compound  system  method  remark  axial hyperfine parameter b of ⁹¹Zr (defined by A∥ = a + 2b) [MHz]
monoclinic ZrO$_2$  Ta–Cl complex (Ta$_\text{Zr}$–Cl$_\text{O}$), charge -1, spin 1/2, on the O site with 3 Zr at a mean 2.09 Å, about C1 symmetry, nucleus: Zr with 6 O at 2.03 to 2.26 Å and 1 Cl at 2.60 Å, 3.64 Å from the atom with the most spin  DD-PBE0 on HSE06 geometries  hardly checked against measurements for such a metal; this charge is never the stable one; the isotropic part lacks core polarization  -0.93